Calculated properties

Crystal & System & Theory & Remark & log10 of the uptake rate ratio of Mo(110) to SiO2 at 250 °C & log10 of the uptake rate ratio of Mo(110) to SiO2 at 400 °C & log10 of the uptake rate ratio of Mo(110) to SiO2 at 550 °C \\
\hline
bare Mo(110) versus amorphous SiO2 with 4.1 OH per nm² & initial uptake of MoCl5 after the inhibitor 2,2,6,6-tetramethyl-3,5-heptanedione (enol) (100 Pa; a layer with a one-molecule gap in each cell wherever it stays), precursor at 10 Pa & transition-state theory on optB88-vdW//r2SCAN+rVV10 (no better than guessing on published processes) & r2SCAN+rVV10 missed its lab check on sticking probabilities; first steps on ideal surfaces, not a film's selectivity; one patch of a glass that a learned potential made; the slab has a lower form; this approach missed its lab check on selectivity; uptake on Mo(110) may be too high; uptake on SiO2 is rough & 0.0 & 0.0 & 0.1 \\